When a surface Ru atom (bonded to 9 Ru, and to B and Cl of the adsorbate; 0.1 Å above the adsorbate-free surface's top heavy atom; one of 3 alike) beside the adsorbed product of the step BCl3 → BCl2* + Cl* on pristine ruthenium (0001) substrate (coverage = 0.99/nm2) is calculated with RPBE ΔSCF on r2SCAN+rVV10 geometries (remark: its lab check passed, but had no case like this; the product may have lower forms), the Ru 3d5/2 XPS peak position on a Fermi-referenced binding-energy scale calibrated with one measured line is 279.78 eV and the binding energy offset of the ruthenium 3d5/2 photoemission peak from the substrate's own peak is -0.21 eV.
When a surface Ru atom (bonded to 6 Al and 4 Ru, and to Ge and Cl of the adsorbate; 0.2 Å above the adsorbate-free surface's top heavy atom) beside reacted GeCl4 (split into ClGe (on Ru) and 3 × Cl (on Al and Ru)) on pristine RuAl (110) facet (coverage = 1.00/nm2) is calculated with RPBE ΔSCF on r2SCAN+rVV10 geometries (remark: its lab check passed, but had no case like this; its calibration, in a metal, may not carry over; other products may be lower), the Ru 3d5/2 XPS peak position on a Fermi-referenced binding-energy scale calibrated with one measured line is 279.00 eV.